Relaxed structures from a DFT study of Mg on Ga's site at the P core of the 30° Shockley partial in GaP (F-43m)

They can include metastable forms and reference structures, such as a clean host or a free molecule. Learned potentials proposed many of the starting structures, and made any amorphous part.

The defect in the dipole's cell (Ga287MgP288, charge -2, net moment 1 μB), relaxed in r2SCAN:
576
Lattice="20.6184 -18.908 0.9328 19.5518 18.908 -0.8187 0 0 15.4207" pbc="T T T"
P 12.013 9.045 -0.354
Ga 27.623 9.831 -0.266
P 16.525 5.885 -0.187
Ga 25.438 6.673 -0.194
P 18.736 9.028 -0.158
P 25.411 9.028 -0.194
Ga 14.257 9.821 -0.23
P 14.284 12.189 -0.2
Ga 23.282 3.53 -0.096
P 23.221 5.888 -0.146
Ga 18.754 6.666 -0.15
Ga 20.963 9.812 -0.148
P 20.967 12.172 -0.11
Ga 16.526 12.968 -0.124
Ga 23.19 12.959 -0.132
P 23.208 15.316 -0.053
Ga 14.586 0.355 0.045
P 16.587 15.33 -0.037
Ga 18.828 16.131 -0.007
P 12.464 -0.515 0.136
Ga 25.826 -2.745 0.224
Ga 12.514 -2.827 0.302
P 30.426 -3.445 0.385
Ga 10.319 -6.057 0.466
Ga 30.408 -5.833 0.475
P 10.352 -3.752 0.489
P 8.07 -6.742 0.586
Ga 5.865 -2.79 0.714
Ga 32.694 -2.7 0.827
P 5.864 -0.418 0.902
Ga 3.731 0.423 0.968
P 39.622 -0.408 1.074
Ga 37.426 0.395 1.126
P 32.868 -0.355 1.232
P 4.051 2.774 1.166
Ga 6.334 3.532 1.229
P 6.383 5.902 1.322
Ga 33.164 3.603 1.446
P 33.202 5.95 1.483
Ga 8.638 6.67 1.487
Ga 10.893 9.86 1.549
P 10.974 2.672 1.578
P 30.952 2.887 1.611
P 13.154 5.88 1.639
Ga 28.759 6.73 1.615
P 28.745 9.072 1.64
P 9.187 -0.628 1.712
Ga 13.198 3.506 1.698
P 26.559 5.901 1.726
Ga 15.39 6.667 1.725
P 15.382 9.034 1.71
Ga 24.3 9.812 1.743
P 17.719 2.742 1.82
P 24.404 2.748 1.836
Ga 19.939 3.527 1.838
Ga 26.612 3.541 1.776
P 19.882 5.886 1.786
Ga 22.104 6.67 1.782
P 22.078 9.028 1.776
Ga 17.617 9.815 1.767
P 17.634 12.178 1.806
P 24.295 12.166 1.778
Ga 19.866 12.967 1.828
P 28.888 -0.388 1.88
Ga 24.534 0.389 1.932
P 19.912 15.327 1.912
Ga 22.139 16.13 1.9
P 15.684 -0.407 2.006
P 22.326 -0.403 1.966
Ga 11.316 0.33 1.954
Ga 17.875 0.386 1.976
P 18.006 -16.144 2.126
Ga 20.23 -15.345 2.096
P 20.236 -3.545 2.101
Ga 15.784 -2.764 2.126
Ga 22.457 -2.76 2.104
P 20.296 -12.983 2.167
Ga 15.866 -12.184 2.225
Ga 22.529 -12.198 2.177
P 15.871 -9.83 2.248
P 22.551 -9.834 2.202
Ga 24.787 -9.052 2.244
Ga 18.09 -9.045 2.203
P 18.07 -6.689 2.185
P 24.779 -6.688 2.216
Ga 20.291 -5.903 2.168
P 13.597 -3.602 2.23
P 26.973 -3.533 2.194
Ga 29.205 -2.707 2.236
Ga 30.94 0.629 2.243
Ga 13.627 -5.944 2.269
Ga 27.014 -5.894 2.284
P 29.275 -9.855 2.384
Ga 11.425 -9.087 2.375
P 11.418 -6.749 2.401
P 31.532 -6.664 2.438
Ga 9.198 -2.913 2.35
Ga 6.96 -5.961 2.53
P 6.971 -3.617 2.589
Ga 33.785 -5.912 2.65
P 33.837 -3.548 2.737
Ga 7.2 0.365 2.702
Ga 36.103 -2.778 2.832
P 2.692 -0.409 2.888
Ga 0.509 0.403 2.933
P 36.332 -0.419 3.039
Ga 34.142 0.362 3.132
P 7.496 2.701 3.146
P 34.246 2.752 3.331
Ga 9.789 3.434 3.443
P 9.771 5.834 3.436
Ga 32.098 6.723 3.432
P 29.858 6.02 3.545
Ga 12.01 6.656 3.542
P 12.013 9.042 3.501
Ga 29.885 3.698 3.551
Ga 14.255 9.824 3.626
Ga 27.634 9.838 3.587
P 14.352 2.735 3.674
P 27.726 2.759 3.697
Ga 16.581 3.522 3.729
P 16.526 5.886 3.669
P 23.228 5.891 3.708
Ga 18.756 6.669 3.706
Ga 25.445 6.684 3.659
P 18.74 9.031 3.696
P 25.418 9.04 3.66
Ga 20.968 9.818 3.707
P 14.277 12.194 3.658
P 20.98 12.179 3.744
Ga 16.52 12.969 3.736
Ga 23.207 12.971 3.722
Ga 27.802 0.377 3.824
P 21.072 2.744 3.777
Ga 23.284 3.532 3.757
P 16.575 15.331 3.829
P 23.254 15.333 3.794
P 19.011 -0.403 3.903
P 25.607 -0.402 3.898
Ga 14.505 0.378 3.893
Ga 21.211 0.386 3.886
Ga 18.815 16.129 3.855
P 21.325 -16.138 4.018
Ga 23.57 -15.342 4.032
Ga 19.115 -2.761 4.021
P 12.292 -0.43 3.971
Ga 16.902 -15.35 4.071
P 16.963 -12.987 4.137
P 23.639 -12.979 4.109
Ga 19.185 -12.197 4.103
P 19.201 -9.835 4.128
Ga 21.429 -9.05 4.126
P 21.413 -6.69 4.105
Ga 16.956 -5.908 4.116
Ga 23.643 -5.907 4.128
P 16.907 -3.553 4.054
P 23.589 -3.548 4.054
Ga 12.453 -2.783 4.125
Ga 25.816 -2.752 4.087
Ga 25.887 -12.204 4.171
P 25.916 -9.833 4.185
Ga 14.763 -9.058 4.191
P 14.747 -6.711 4.185
P 28.17 -6.662 4.237
P 30.44 -3.442 4.236
P 12.548 -9.846 4.279
Ga 28.159 -9.042 4.286
Ga 10.283 -5.925 4.318
Ga 30.412 -5.832 4.328
P 10.25 -3.563 4.332
P 8.069 -6.722 4.441
Ga 5.934 -2.784 4.563
Ga 32.73 -2.733 4.67
P 6.128 -0.418 4.676
Ga 31.007 0.626 4.724
Ga 3.911 0.394 4.768
P 39.571 -0.409 4.954
Ga 37.375 0.396 5.014
P 4.085 2.76 5.008
P 33.055 -0.413 5.079
Ga 6.356 3.518 5.073
P 6.394 5.894 5.163
Ga 33.184 3.609 5.282
P 33.209 5.955 5.34
Ga 8.649 6.654 5.333
P 30.987 2.871 5.428
Ga 10.893 9.859 5.403
P 10.956 2.687 5.458
P 13.153 5.879 5.5
Ga 28.755 6.743 5.496
P 28.744 9.084 5.505
Ga 13.194 3.505 5.57
Ga 26.605 3.548 5.612
P 19.885 5.888 5.64
P 26.556 5.908 5.581
Ga 15.391 6.667 5.582
Ga 22.107 6.671 5.635
P 15.384 9.034 5.564
P 22.08 9.03 5.631
Ga 17.62 9.816 5.621
Ga 24.302 9.815 5.599
P 24.297 12.169 5.637
P 29.063 -0.339 5.726
P 17.726 2.745 5.677
P 24.398 2.749 5.692
Ga 19.946 3.528 5.694
P 17.641 12.178 5.657
Ga 19.874 12.97 5.68
Ga 22.162 16.137 5.743
P 15.673 -0.405 5.818
P 22.31 -0.405 5.835
Ga 17.871 0.387 5.803
Ga 24.507 0.39 5.812
P 19.93 15.331 5.758
Ga 11.158 0.351 5.883
P 17.994 -16.143 5.986
Ga 20.222 -15.344 5.956
P 20.292 -12.982 6.025
Ga 22.525 -12.192 6.035
P 18.071 -6.689 6.046
Ga 20.291 -5.905 6.027
P 13.574 -3.567 6.047
P 20.236 -3.547 5.962
P 26.994 -3.513 6.045
Ga 15.775 -2.762 5.966
Ga 22.454 -2.762 5.963
Ga 15.872 -12.184 6.081
P 15.875 -9.833 6.109
P 22.551 -9.829 6.057
Ga 18.092 -9.045 6.062
Ga 24.789 -9.046 6.1
P 24.786 -6.68 6.07
Ga 13.618 -5.92 6.106
Ga 27.023 -5.879 6.136
Ga 29.233 -2.675 6.084
P 29.28 -9.866 6.233
Ga 11.422 -9.07 6.209
P 11.41 -6.727 6.215
P 31.53 -6.665 6.293
Ga 9.177 -2.851 6.339
Ga 6.962 -5.952 6.394
Ga 33.781 -5.91 6.514
P 6.966 -3.611 6.473
P 33.825 -3.546 6.615
Ga 36.087 -2.768 6.699
P 2.764 -0.401 6.681
Ga 0.565 0.4 6.745
Ga 7.139 0.386 6.693
P 9.219 -0.578 6.769
P 36.262 -0.404 6.935
P 7.471 2.731 7.02
Ga 34.055 0.421 7.053
P 34.234 2.785 7.197
Ga 9.773 3.443 7.325
P 9.767 5.843 7.296
Ga 32.09 6.73 7.285
Ga 29.892 3.596 7.385
P 29.874 5.953 7.39
Ga 12.007 6.662 7.401
P 12.015 9.046 7.356
Ga 27.625 9.847 7.444
P 14.366 2.736 7.533
P 27.708 2.776 7.542
P 16.532 5.894 7.525
Ga 25.441 6.68 7.517
P 25.415 9.036 7.517
Ga 14.259 9.822 7.48
P 14.286 12.19 7.51
Ga 27.878 0.424 7.618
P 21.071 2.743 7.635
Ga 16.586 3.531 7.586
Ga 23.285 3.533 7.615
P 23.224 5.891 7.565
Ga 18.761 6.673 7.561
P 18.742 9.034 7.552
Ga 20.969 9.82 7.563
P 20.977 12.18 7.6
Ga 16.529 12.969 7.586
Ga 23.202 12.972 7.578
P 25.667 -0.39 7.727
Ga 14.581 0.378 7.743
Ga 21.187 0.385 7.744
P 16.593 15.331 7.673
P 23.237 15.331 7.654
Ga 18.837 16.132 7.702
P 12.412 -0.422 7.77
P 18.983 -0.401 7.754
P 21.34 -16.14 7.863
Ga 16.903 -15.347 7.934
Ga 23.585 -15.348 7.875
P 16.889 -3.547 7.905
P 23.599 -3.542 7.908
Ga 19.101 -2.759 7.874
Ga 25.827 -2.743 7.936
P 16.964 -12.985 7.996
P 23.645 -12.984 7.955
Ga 19.186 -12.196 7.962
Ga 25.893 -12.212 8.017
P 19.205 -9.835 7.985
P 25.917 -9.837 8.035
Ga 14.752 -9.05 8.041
Ga 21.432 -9.048 7.983
P 14.73 -6.699 8.03
P 21.419 -6.687 7.961
Ga 16.944 -5.903 7.969
Ga 23.649 -5.903 7.983
Ga 12.466 -2.78 7.979
P 12.53 -9.825 8.134
Ga 28.158 -9.041 8.131
P 28.167 -6.662 8.088
P 30.426 -3.445 8.095
Ga 10.318 -6.004 8.18
Ga 30.408 -5.832 8.184
P 10.314 -3.693 8.194
P 8.076 -6.724 8.298
Ga 5.901 -2.76 8.428
Ga 32.694 -2.701 8.537
P 5.984 -0.392 8.599
Ga 3.819 0.407 8.654
P 39.637 -0.408 8.784
Ga 37.438 0.394 8.837
P 32.866 -0.355 8.943
P 4.065 2.769 8.871
Ga 6.34 3.532 8.94
P 6.387 5.906 9.024
Ga 33.164 3.604 9.156
P 33.202 5.952 9.192
Ga 8.638 6.685 9.178
P 10.972 2.694 9.312
P 30.952 2.888 9.321
Ga 28.759 6.737 9.325
P 28.745 9.08 9.35
Ga 10.895 9.865 9.256
Ga 13.197 3.517 9.422
P 13.159 5.89 9.353
P 26.56 5.905 9.436
Ga 15.394 6.673 9.438
P 15.386 9.04 9.421
P 17.723 2.747 9.536
P 24.405 2.749 9.546
Ga 26.613 3.544 9.486
P 19.885 5.89 9.497
Ga 22.107 6.673 9.492
P 22.081 9.032 9.486
Ga 17.621 9.82 9.477
Ga 24.302 9.818 9.454
P 17.639 12.183 9.515
P 24.299 12.172 9.489
Ga 19.872 12.972 9.537
P 9.168 -0.579 9.581
P 28.887 -0.389 9.591
Ga 24.534 0.39 9.643
Ga 19.942 3.53 9.551
P 19.925 15.332 9.621
Ga 22.157 16.135 9.606
P 15.677 -0.401 9.699
P 22.325 -0.403 9.677
Ga 11.282 0.344 9.678
Ga 17.87 0.388 9.673
P 18.011 -16.145 9.836
Ga 20.236 -15.347 9.805
P 20.235 -3.544 9.811
Ga 15.768 -2.758 9.829
Ga 22.456 -2.76 9.814
P 20.299 -12.985 9.878
Ga 15.866 -12.183 9.936
Ga 22.533 -12.199 9.887
P 22.553 -9.836 9.912
Ga 18.09 -9.044 9.914
P 18.07 -6.687 9.895
P 24.78 -6.689 9.926
Ga 20.291 -5.902 9.878
P 13.571 -3.571 9.909
P 26.973 -3.533 9.904
Ga 29.205 -2.707 9.946
P 15.871 -9.829 9.957
Ga 24.789 -9.053 9.953
Ga 13.615 -5.917 9.964
Ga 27.015 -5.895 9.993
Ga 30.939 0.63 9.953
P 29.276 -9.844 10.082
Ga 11.419 -9.058 10.088
P 11.404 -6.712 10.121
P 31.534 -6.66 10.146
Ga 9.19 -2.832 10.1
Ga 6.964 -5.946 10.243
P 6.98 -3.605 10.31
Ga 33.787 -5.909 10.359
P 33.839 -3.547 10.446
Ga 36.106 -2.778 10.541
Ga 7.265 0.387 10.503
P 2.742 -0.404 10.583
Ga 0.546 0.4 10.634
P 36.335 -0.419 10.745
Ga 34.144 0.362 10.84
P 7.49 2.74 10.868
P 34.248 2.752 11.039
P 9.762 5.888 11.127
Ga 32.097 6.726 11.138
Ga 9.773 3.507 11.151
P 12.017 9.055 11.21
Ga 29.885 3.699 11.26
P 29.858 6.021 11.253
Ga 12.01 6.673 11.253
Ga 14.258 9.831 11.336
Ga 27.636 9.844 11.297
P 14.35 2.737 11.388
P 27.726 2.76 11.407
Ga 16.573 3.526 11.442
P 16.528 5.891 11.381
P 23.229 5.892 11.418
Ga 18.757 6.671 11.417
Ga 25.446 6.686 11.369
P 18.741 9.033 11.407
P 25.419 9.042 11.37
Ga 20.969 9.819 11.417
P 14.28 12.2 11.367
Ga 16.523 12.972 11.445
Ga 23.206 12.973 11.433
Ga 27.801 0.377 11.534
P 21.072 2.744 11.488
Ga 23.284 3.532 11.468
P 20.98 12.181 11.454
P 16.578 15.333 11.537
P 23.252 15.335 11.511
P 12.326 -0.416 11.639
P 19.002 -0.401 11.607
P 25.607 -0.403 11.609
Ga 14.502 0.372 11.593
Ga 21.204 0.386 11.593
Ga 18.819 16.131 11.56
P 21.334 -16.139 11.726
Ga 23.578 -15.346 11.737
Ga 19.108 -2.758 11.727
Ga 16.904 -15.35 11.779
P 16.964 -12.987 11.846
P 23.645 -12.982 11.817
Ga 19.187 -12.197 11.812
P 19.202 -9.835 11.838
Ga 21.43 -9.05 11.835
P 21.414 -6.689 11.815
Ga 16.951 -5.903 11.822
Ga 23.644 -5.908 11.838
P 16.899 -3.549 11.757
P 23.589 -3.549 11.764
Ga 25.816 -2.753 11.798
Ga 12.454 -2.742 11.824
Ga 25.892 -12.204 11.878
P 25.918 -9.832 11.894
Ga 14.76 -9.048 11.895
P 14.74 -6.698 11.881
P 28.171 -6.661 11.946
P 30.441 -3.441 11.946
P 12.547 -9.842 11.982
Ga 28.161 -9.042 11.993
Ga 30.413 -5.831 12.038
Ga 10.275 -5.882 12.054
P 10.238 -3.511 12.092
P 8.071 -6.716 12.153
Ga 5.934 -2.784 12.277
Ga 32.731 -2.732 12.379
P 6.127 -0.417 12.432
Ga 31.007 0.626 12.433
Ga 3.913 0.397 12.502
P 39.58 -0.407 12.65
Ga 37.381 0.397 12.717
P 4.08 2.764 12.723
P 33.056 -0.411 12.786
Ga 6.347 3.533 12.787
P 6.392 5.904 12.879
Ga 33.185 3.609 12.989
P 33.21 5.954 13.045
Ga 8.646 6.668 13.043
P 10.9 2.769 13.112
P 30.987 2.871 13.137
Ga 10.894 9.864 13.114
P 13.155 5.888 13.208
Ga 28.754 6.74 13.205
P 28.744 9.08 13.214
Ga 13.147 3.511 13.261
Ga 26.604 3.546 13.322
P 26.555 5.906 13.291
Ga 15.388 6.672 13.292
Ga 22.104 6.668 13.345
P 15.384 9.038 13.274
P 22.076 9.025 13.341
Ga 17.62 9.817 13.331
Ga 24.297 9.807 13.309
P 24.287 12.159 13.349
P 29.063 -0.339 13.436
P 17.722 2.742 13.387
P 24.398 2.748 13.402
Ga 19.941 3.526 13.405
P 19.882 5.885 13.351
P 17.639 12.179 13.367
Ga 19.87 12.969 13.389
P 15.674 -0.408 13.527
P 22.305 -0.406 13.544
Ga 17.867 0.384 13.515
Ga 24.503 0.389 13.521
P 19.921 15.33 13.469
Ga 22.149 16.136 13.453
P 17.997 -16.143 13.694
Ga 20.225 -15.345 13.662
P 20.294 -12.982 13.733
Ga 22.528 -12.193 13.743
Ga 20.289 -5.903 13.735
P 13.575 -3.569 13.747
P 20.231 -3.546 13.669
Ga 15.773 -2.762 13.675
Ga 22.451 -2.762 13.672
Mg 11.098 0.35 13.663
Ga 15.871 -12.181 13.788
P 15.873 -9.828 13.814
P 22.553 -9.83 13.766
Ga 18.092 -9.043 13.77
Ga 24.791 -9.047 13.81
P 18.068 -6.687 13.753
P 24.786 -6.681 13.781
Ga 13.622 -5.917 13.811
Ga 27.025 -5.882 13.847
P 26.995 -3.515 13.756
Ga 29.233 -2.675 13.794
P 29.278 -9.855 13.946
Ga 11.424 -9.078 13.914
P 11.416 -6.739 13.919
P 31.53 -6.661 14.004
Ga 6.951 -5.973 14.104
Ga 9.147 -2.868 14.143
Ga 33.781 -5.908 14.225
P 6.944 -3.635 14.192
P 33.826 -3.544 14.325
Ga 36.087 -2.766 14.407
P 2.737 -0.401 14.396
Ga 0.545 0.402 14.455
Ga 7.041 0.377 14.479
P 36.264 -0.402 14.639
P 7.447 2.724 14.733
Ga 34.056 0.421 14.76
P 9.084 -0.612 14.899
P 34.234 2.785 14.906
Ga 9.757 3.464 14.996
P 9.755 5.858 15.017
Ga 32.092 6.722 14.992
Ga 29.892 3.594 15.095
P 29.874 5.95 15.1
Ga 12.002 6.66 15.107
P 14.346 2.718 15.226
Ga 27.878 0.422 15.328
P 21.069 2.741 15.345
P 27.708 2.775 15.252
Ga 16.567 3.52 15.289
P 25.665 -0.391 15.436
P 18.979 -0.402 15.469
Ga 21.184 0.382 15.456
P 21.334 -16.139 15.575
Ga 16.902 -15.345 15.641
Ga 23.578 -15.344 15.585
P 16.891 -3.549 15.615
P 23.597 -3.542 15.617
Ga 19.101 -2.759 15.585
P 16.963 -12.983 15.704
P 23.644 -12.981 15.667
Ga 19.186 -12.195 15.67
Ga 25.892 -12.209 15.732
P 19.204 -9.834 15.693
P 25.917 -9.836 15.75
Ga 21.432 -9.048 15.691
P 14.731 -6.7 15.739
P 21.418 -6.687 15.669
Ga 16.945 -5.904 15.68
Ga 23.648 -5.903 15.692
P 12.534 -9.837 15.837
Ga 14.753 -9.052 15.75
Ga 28.159 -9.044 15.849
P 28.168 -6.664 15.803
